Computed values

MnCrF6 in R-3, No. 148
functional: DFT (PBEsol)
magnetic moment: 0.1 μB per atom

CdHgSSe in R3m
functional: DFT (r2SCAN)
volume: 28 Å³ per atom

Sc2RuNi in P4/mmm
functional: DFT (PBEsol)
volume: 16 Å³ per atom

PbGeSeO6 in P312, No. 149, under uniaxial strain of -1.5% in the [0001] direction
functional: MACE-MPA-0 (machine-learned potential)
energy relative to the unstrained cell: 1.002 meV/atom
uniaxial stress, positive in tension: -1.602 GPa

CdAg3KC6N6 in P312, No. 149, +0.5% biaxial strain parallel to (0001)
functional: MS1
calculated band gap: 2.8 eV

GaIn2Zn2Ge in P1, No. 1, +1.6% biaxial strain parallel to (001)
functional: HISS+SOC
density of states within about 0.2 eV of the Fermi level: 0.293 states/eV per atom

InCs2F5 in P4/mmm, No. 123
functional: GAM
calculated band gap: 5.0 eV

Hf3ScBi2As2 in P3m1
functional: HSEsol
density of states within about 0.2 eV of the Fermi level: 0.407 states/eV per atom